Calculations on Ba2 La1 O8 Ti3 [P4/mmm] with PW91 (remark: without LO-TO splitting) yield a highest phonon wavenumber at q = 0 (without LO–TO splitting) of 534 1/cm.
With PBEsol, we obtain for quartz (silicon(IV) oxide) [P3₂21] a theoretical density of 2.595 g/cm^3, an average nearest-neighbor distance ⟨dNN⟩ of 1.621 Å, a unit cell dimension a of 4.947 Å, a lattice constant c of 5.441 Å and a shortest Si–X distance (X any atom) of 1.621 Å. Measurements on it find a density of 2.7 g/cm³ (quartz, specific gravity) and a = 4.91, c = 5.4 Å (low quartz (trigonal), low-temperature form, called beta in source).
Calculations on Ba1 C2 Cl2 N2 Pb1 S2 [Pm] with PBEsol yield a unit cell dimension a of 5.733 Å, a b-axis length of 4.424 Å, a lattice constant c of 8.552 Å, a theoretical density of 4.132 g/cm^3, an average nearest-neighbor distance ⟨dNN⟩ of 1.952 Å and a β angle of the conventional unit cell of 99.98 °.
With r²SCAN, we obtain for Ge6 Ti2 W1 [C222] (+3% biaxial strain in (001), no Poisson relaxation) a mean density of states in a window of roughly ±0.2 eV centred on EF of 0.307 states/eV per atom, a ΔE vs. the undeformed cell of 26.02 meV atom⁻¹ and a mean in-plane stress σ∥ (positive = tensile) of 8.518 GPa.
Calculations on I1 Li3 S1 [R3] with PBE yield an E_form of -1.3 eV atom⁻¹.
Calculations on Sr3Hf2SnO9 [P-3m1] (-0.8% biaxial strain in the (0001) plane) with PBEsol yield a ΔE vs. the undeformed cell of 1.806 meV atom⁻¹ and a mean in-plane stress σ∥ (positive = tensile) of -2.456 GPa.
With B3LYP, we obtain for Mg2 Se1 Te3 Zn2 [Pm] (+3% biaxial strain in (001), no Poisson relaxation) a computed VBM–CBM gap of 2.0 eV.
Calculations on In4 P3 Sb1 [Amm2] (+1.2% uniaxial deformation along [010]) with PBE yield a first-shell P bond distance (max.) of 2.672 Å and an average lateral strain of -0.323 %.
With PBE, we obtain for Nb1 O6 Rb2 Ta1 [P4/mmm] (sheared by +3.6% between the [110] and [001] axes) an average nearest-neighbor distance ⟨dNN⟩ of 2.195 Å, a minimum first-shell coordination distance d_min of Rb of 2.835 Å and a first-shell Rb bond distance (max.) of 2.920 Å.
With PBE, we obtain for Au1 Cu1 Sn8 [C222] (+1% (001) biaxial strain) a V/N of 26 Å3/atom.
With PBE, we obtain for Ru2PtAg [P3m1] (+3% biaxial strain in the (0001) plane) a computed VBM–CBM gap of 0.0 eV.
Calculations on anatase hafnium(IV) oxide [I4₁/amd] (-2% (001) biaxial strain) with GW (G₀W₀@PBE) yield a computed VBM–CBM gap of 6.6 eV. When unstrained HfO2 (phase not stated) is measured, the band gap is 5.8 eV (approximate value).
With rigid-ion Morse (force field), we obtain for Ge1 O6 Si1 Ti1 [P2] (-3.6% uniaxial deformation along [001]) a ΔE vs. the undeformed cell of 5.864 meV atom⁻¹ and an axial stress under uniaxial loading (tensile positive) of -3.068 GPa.
With r²SCAN, we obtain for Al4P3As [R3m] (+1.5% shear strain between [0001] and [11-20]) a directionally averaged hole effective mass (harmonic mean) of 0.360 m_0.
Calculations on Al1 As6 Ga1 In4 [P3m1] with HSE06 yield a computed VBM–CBM gap of 0.8 eV.
Calculations on Hf3 N8 Sn3 [R3] with GLLB-SC yield a computed VBM–CBM gap of 2.6 eV.